Calculated properties

| formula | symmetry | case | method | remark | result | expt. |
|---|---|---|---|---|---|---|
| U3O8 | P-31m | - | HSE06 | - | net magnetic moment μ 0.18 μB per atom | - |
| K2AgYb3S6 | C2/m | - | r2SCAN | - | calculated density 5.238 g/cm3; β (conventional cell) 108.1 deg | - |
| copper germanium telluride (Cu2GeTe3) | Imm2 | at p = 2 GPa | r2SCAN | - | density of states N(E) averaged over approximately E_F ± 0.2 eV 0.144 states/eV per atom; G_H 25.67 GPa; VRH Young's modulus 68.04 GPa; ν (Hill average) 0.325; isotropic aggregate V_P 3.992 km/s; polycrystalline transverse sound velocity 2.032 km/s | - |
| KIn6 | Pm-3m | - | PBEsol | without LO-TO splitting | ω_max(Γ) 239 cm⁻¹ | - |
| Nb2WReS8 | Amm2 | - | HSE06 | - | theoretical bandgap energy 0.00 eV | - |
| YScGaN3 | Imm2 | - | r2SCAN | - | mean atomic volume 12.0 Å^3/atom | - |
| Li2PtCl6 | Fm-3m | - | LDA | - | conduction-band effective mass 0.46 mₑ | - |
| Ca2SF2 | P-3m1 | - | HSE06 | - | theoretical lowest direct band-gap energy E_dir 4.792 eV; G_H 41.05 GPa; VRH Young's modulus 102.9 GPa; second-order elastic constant C11 112.7 GPa; second-order elastic constant C12 39.12 GPa; second-order elastic constant C13 49.07 GPa | - |
| InSc3O6 | Cm | - | r2SCAN | - | average distance from the Sc site to the atoms in its nearest-neighbour shell 2.107 Å | - |
| InGaAl4Sb4P2 | Cm | - | PBEsol | doubtful: the gap is so narrow that the bands may be crossed or inverted | theoretical bandgap energy 0.07 eV | - |
| delta-vanadium oxyphosphate | - | +2% [001] uniaxial strain | vdW-DF3-opt1 | doubtful | harmonic average of the effective mass of holes over crystal directions 7.024 mₑ | - |
| Y2IrPd3 | R-3m | at p = 8 GPa | r2SCAN | - | relative volume change -4.660 % | - |
| MnCo3 | P6_3/mmc | - | SevenNet-0 (machine-learned potential) | doubtful: it relaxed to a cell whose proportions differ from the given one's by over 8% | mean atomic volume 10.5 Å^3/atom | - |
| Ga4SbBi3 | P-43m | - | r2SCAN | - | density of states N(E) averaged over approximately E_F ± 0.2 eV 0.040 states/eV per atom | - |
| K2Ga2As3 | P21/c | +2.25% uniaxial strain along [100] | HSE06 | - | theoretical bandgap energy 1.73 eV | - |
| Fe3Pt | P4/mmm | - | PBEsol | - | net magnetic moment μ 2.15 μB per atom | Fe3Pt (Cu3Au (L1_2) type, ordered, Pm-3m): saturation moment per atom 2.2 μB (extrapolated to 0 K, magnetization) |